Formula, Symmetry, System, Theory, Remark, Result
Y5Al3C4, P4/mbm, -, LDA, -, DOS near E_F (about ±0.4 eV) 0.353 states/eV per atom
Sc2Se (10-11) surface, P63/mmc, t_film = 8.9 Å, r²SCAN+SOC, doubtful: it includes the strain energy of another functional's geometry, surface formation energy 0.96 J m⁻²
galena (PbS), -, "(110) facet, t_film = 10.4 Å", PBEsol, -, surface formation energy 0.55 J m⁻²
In3Ga2As2Sb3, R3m, "(11-20) surface, 4.4 Å film", PBEsol, -, surface formation energy 0.41 J m⁻²
MnBSi (010) surface, P21/m, t_film = 7.1 Å, r2SCAN, doubtful, magnetization M 0.20 Bohr magnetons per atom
Zr2Pd9Ge, P4/mmm, "point defect Nb(Zr), sublattice concentration 1/4", AM05, doubtful: it includes the strain energy of another functional's geometry, energy of substitution 1.87 eV
Ti7C2N5, C2/m, "P substituting for N (site 2 of 3), 10% P", r2SCAN, -, lattice constant a 10.14 Å; length of lattice vector b 3.060 Å; c lattice constant 9.182 Å; average of the 6 shortest interatomic distances from the doping site 2.317 Å; volume change per atom 4.276 %
Sb2Se2Te, R-3m, "Mg substituting for Sb, 1 in 14", OFR2, doubtful: it includes the strain energy of another functional's geometry, energy of substitution -1.68 eV
GaAl6N7, Imm2, "point defect C(N) (site 1 of 4), 14.3% C doping", revTPSS, doubtful, M_tot per cell 0.250 Bohr magnetons; largest on-site spin moment 0.072 Bohr magnetons
Y2ScInO, P4/mmm, "neutral O vacancy, 30-atom cell", LDA, -, DOS near E_F (about ±0.4 eV) 0.749 states/eV per atom
MgPt5Al2 (100) surface, I4/mmm, t_film = 10.0 Å, r2SCAN, -, electron work function 4.76 eV
half-Heusler NbCoGe, -, "point defect V(Nb)×, pure-element reservoirs, 48-atom supercell", PBEsol, -, formation enthalpy 4.64 eV
SrMgRh4, F-43m, -, LDA, -, formation energy -0.18 eV atom⁻¹
Fe3Ge, Pm-3m, "(311) surface, 4.3 Å film", PBEsol, "doubtful: the cells may differ in a second way, such as a distortion that only some of them made, so their differences needn't come from the stated change", surface formation energy 2.12 J m⁻²
Pd2In (010) surface, Pnma, t_film = 6.3 Å, HSE06, doubtful, electron work function 4.45 eV
Ta3Cu2Al3 (11-20) surface, P3m1, t_film = 10.9 Å, HISS, doubtful: it includes the strain energy of another functional's geometry, surface formation energy 1.89 J m⁻²